Simulation summary

According to r2SCAN+U, CaAgNiF6 in C2/c has a single-crystal elastic constant C11 of 122 GPa, a single-crystal elastic constant C12 of 73.3 GPa, a single-crystal elastic constant C13 of 59.0 GPa, a single-crystal elastic constant C22 of 114 GPa, a single-crystal elastic constant C23 of 54.2 GPa and a single-crystal elastic constant C33 of 61.8 GPa.
According to r2SCAN+rVV10, orthorhombic In2Te in Cmcm, no. 63 has a single-crystal elastic constant C11 of 59.8 GPa, a single-crystal elastic constant C12 of 39.6 GPa, a single-crystal elastic constant C13 of 7.2 GPa, a single-crystal elastic constant C22 of 66.7 GPa, a single-crystal elastic constant C23 of 9.7 GPa and a single-crystal elastic constant C33 of 74.4 GPa.
At the r2SCAN level, monoclinic V5Ru2 in C2/m, no. 12 shows a single-crystal elastic constant C46 of -1.5 GPa.
According to r2SCAN, Sc4AsTe2Se in P2/m has a single-crystal elastic constant C44 of 59.6 GPa, a single-crystal elastic constant C55 of 58.8 GPa, a single-crystal elastic constant C66 of 47.5 GPa, a single-crystal elastic constant C15 of -18.5 GPa, a single-crystal elastic constant C25 of 18.4 GPa and a single-crystal elastic constant C35 of -0.3 GPa.
According to r2SCAN, tetragonal Sc9ZrIn2 in P4/mmm, no. 123 has a single-crystal elastic constant C11 of 93.0 GPa, a single-crystal elastic constant C12 of 42.3 GPa, a single-crystal elastic constant C13 of 54.7 GPa, a single-crystal elastic constant C33 of 89.4 GPa, a single-crystal elastic constant C44 of 55.4 GPa and a single-crystal elastic constant C66 of 50.9 GPa.
According to r2SCAN, monoclinic aluminium orthophosphate in P21, no. 4 has a single-crystal elastic constant C11 of 44.5 GPa, a single-crystal elastic constant C12 of 9.9 GPa, a single-crystal elastic constant C13 of 11.1 GPa, a single-crystal elastic constant C22 of 53.3 GPa, a single-crystal elastic constant C23 of -7.1 GPa and a single-crystal elastic constant C33 of 39.2 GPa.
According to r2SCAN+U, triclinic PrMnGeO5 in P-1, no. 2 has a single-crystal elastic constant C24 of 13.8 GPa, a single-crystal elastic constant C25 of 2.1 GPa, a single-crystal elastic constant C26 of -5.2 GPa, a single-crystal elastic constant C34 of -17.4 GPa, a single-crystal elastic constant C35 of -24.3 GPa and a single-crystal elastic constant C36 of -3.5 GPa.
According to r2SCAN+U+rVV10, monoclinic BiCrO4 in P2/c, no. 13 has a single-crystal elastic constant C44 of 34.2 GPa, a single-crystal elastic constant C55 of 41.0 GPa, a single-crystal elastic constant C66 of 46.7 GPa, a single-crystal elastic constant C15 of 12.2 GPa, a single-crystal elastic constant C25 of -16.9 GPa and a single-crystal elastic constant C35 of 27.4 GPa.
At the r2SCAN level, monoclinic ordered Zr2In0.5Al0.5 in C2/m, no. 12 shows a single-crystal elastic constant C46 of -5.1 GPa.
According to r2SCAN, monoclinic Ca2RhGe2 in C2/m, no. 12 has a single-crystal elastic constant C11 of 93.9 GPa, a single-crystal elastic constant C12 of 48.4 GPa, a single-crystal elastic constant C13 of 36.4 GPa, a single-crystal elastic constant C22 of 137 GPa, a single-crystal elastic constant C23 of 38.0 GPa and a single-crystal elastic constant C33 of 142 GPa.
At the r2SCAN level, CaAsP2 in P-1 shows a single-crystal elastic constant C45 of -7.8 GPa, a single-crystal elastic constant C46 of 8.2 GPa and a single-crystal elastic constant C56 of 5.3 GPa.
At the r2SCAN+rVV10 level, AsS5F in P1 shows a single-crystal elastic constant C24 of -1.8 GPa, a single-crystal elastic constant C25 of -2.5 GPa, a single-crystal elastic constant C26 of -3.8 GPa, a single-crystal elastic constant C34 of -0.1 GPa, a single-crystal elastic constant C35 of 1.0 GPa and a single-crystal elastic constant C36 of -1.2 GPa.
According to r2SCAN, orthorhombic CoIr3 in Pmm2, no. 25 has a single-crystal elastic constant C44 of 105 GPa, a single-crystal elastic constant C55 of 157 GPa and a single-crystal elastic constant C66 of 138 GPa.
According to r2SCAN, hexagonal Zr6RhBi2 in P-62m, no. 189 has a single-crystal elastic constant C11 of 194 GPa, a single-crystal elastic constant C12 of 87.2 GPa, a single-crystal elastic constant C13 of 74.0 GPa, a single-crystal elastic constant C33 of 180 GPa and a single-crystal elastic constant C44 of 72.5 GPa.
According to r2SCAN, tetragonal VPt9Zn2 in P4/mmm, no. 123 has a single-crystal elastic constant C11 of 342 GPa, a single-crystal elastic constant C12 of 194 GPa, a single-crystal elastic constant C13 of 197 GPa, a single-crystal elastic constant C33 of 330 GPa, a single-crystal elastic constant C44 of 114 GPa and a single-crystal elastic constant C66 of 115 GPa.
According to r2SCAN+U+rVV10, monoclinic C3H4FeO5 in Pc, no. 7 has a single-crystal elastic constant C46 of -3.5 GPa.
At the r2SCAN+U level, monoclinic BaSrInWO6 in C2/c, no. 15 shows a single-crystal elastic constant C44 of 58.4 GPa, a single-crystal elastic constant C55 of 70.3 GPa, a single-crystal elastic constant C66 of 61.0 GPa, a single-crystal elastic constant C15 of -4.9 GPa, a single-crystal elastic constant C25 of 2.3 GPa and a single-crystal elastic constant C35 of 1.7 GPa.
According to r2SCAN+rVV10, monoclinic CsThS2F in P21/m, no. 11 has a single-crystal elastic constant C46 of 2.6 GPa.
At the r2SCAN level, rhombohedral Hf4PdC3 in R-3m, no. 166 shows a single-crystal elastic constant C11 of 386 GPa, a single-crystal elastic constant C12 of 95.1 GPa, a single-crystal elastic constant C13 of 129 GPa, a single-crystal elastic constant C33 of 328 GPa, a single-crystal elastic constant C44 of 84.0 GPa and a single-crystal elastic constant C14 of -31.3 GPa.
According to r2SCAN, PrZn2Al2 in I4/mmm has a single-crystal elastic constant C11 of 151 GPa, a single-crystal elastic constant C12 of 35.8 GPa, a single-crystal elastic constant C13 of 64.1 GPa, a single-crystal elastic constant C33 of 130 GPa, a single-crystal elastic constant C44 of 71.9 GPa and a single-crystal elastic constant C66 of 60.7 GPa.
According to r2SCAN, orthorhombic Ti3VN4 in Cmmm, no. 65 has a single-crystal elastic constant C11 of 539 GPa, a single-crystal elastic constant C12 of 123 GPa, a single-crystal elastic constant C13 of 179 GPa, a single-crystal elastic constant C22 of 605 GPa, a single-crystal elastic constant C23 of 127 GPa and a single-crystal elastic constant C33 of 544 GPa.
At the r2SCAN level, monoclinic La2WO6 in C2/c, no. 15 shows a single-crystal elastic constant C46 of 9.0 GPa.
At the r2SCAN level, orthorhombic Mn2CoSb in Imm2, no. 44 shows a single-crystal elastic constant C44 of 54.1 GPa, a single-crystal elastic constant C55 of 41.0 GPa and a single-crystal elastic constant C66 of 73.0 GPa.
At the r2SCAN level, monoclinic Ca2AlSn2 in C2/m, no. 12 shows a single-crystal elastic constant C44 of 19.3 GPa, a single-crystal elastic constant C55 of 26.4 GPa, a single-crystal elastic constant C66 of 14.2 GPa, a single-crystal elastic constant C15 of -1.4 GPa, a single-crystal elastic constant C25 of 3.4 GPa and a single-crystal elastic constant C35 of -1.3 GPa.
According to r2SCAN, tetragonal Sc3Mg in P4/mmm, no. 123 has a single-crystal elastic constant C11 of 103 GPa, a single-crystal elastic constant C12 of 12.0 GPa, a single-crystal elastic constant C13 of 47.4 GPa, a single-crystal elastic constant C33 of 56.8 GPa, a single-crystal elastic constant C44 of 55.6 GPa and a single-crystal elastic constant C66 of 25.3 GPa.
According to r2SCAN, orthorhombic CaGe in Cmcm, no. 63 has a single-crystal elastic constant C44 of 35.8 GPa, a single-crystal elastic constant C55 of 49.0 GPa and a single-crystal elastic constant C66 of 30.5 GPa.
According to r2SCAN, orthorhombic BaGa2B2O7 in Cmcm, no. 63 has a single-crystal elastic constant C11 of 142 GPa, a single-crystal elastic constant C12 of 89.1 GPa, a single-crystal elastic constant C13 of 44.5 GPa, a single-crystal elastic constant C22 of 201 GPa, a single-crystal elastic constant C23 of 48.7 GPa and a single-crystal elastic constant C33 of 126 GPa.
At the r2SCAN level, orthorhombic V3Cr2B6 in Cmmm, no. 65 shows a single-crystal elastic constant C44 of 234 GPa, a single-crystal elastic constant C55 of 280 GPa and a single-crystal elastic constant C66 of 245 GPa.
At the r2SCAN level, orthorhombic SrCu2O3 in Cmmm, no. 65 shows a single-crystal elastic constant C44 of 18.5 GPa, a single-crystal elastic constant C55 of 33.0 GPa and a single-crystal elastic constant C66 of 105 GPa.
According to r2SCAN, orthorhombic Y5Mg8Cu5 in Pmma, no. 51 has a single-crystal elastic constant C44 of 34.8 GPa, a single-crystal elastic constant C55 of 25.3 GPa and a single-crystal elastic constant C66 of 45.4 GPa.
According to r2SCAN, rhombohedral Sc8C3OS4 in R-3m, no. 166 has a single-crystal elastic constant C11 of 262 GPa, a single-crystal elastic constant C12 of 71.0 GPa, a single-crystal elastic constant C13 of 70.2 GPa, a single-crystal elastic constant C33 of 255 GPa, a single-crystal elastic constant C44 of 104 GPa and a single-crystal elastic constant C14 of -9.1 GPa.
According to r2SCAN+rVV10, triclinic Fe(C4H4N8)(SCN)2·2H2O in P-1, no. 2 has a single-crystal elastic constant C24 of 34.3 GPa, a single-crystal elastic constant C25 of 14.8 GPa, a single-crystal elastic constant C26 of 14.3 GPa, a single-crystal elastic constant C34 of 53.3 GPa, a single-crystal elastic constant C35 of 15.5 GPa and a single-crystal elastic constant C36 of 18.7 GPa.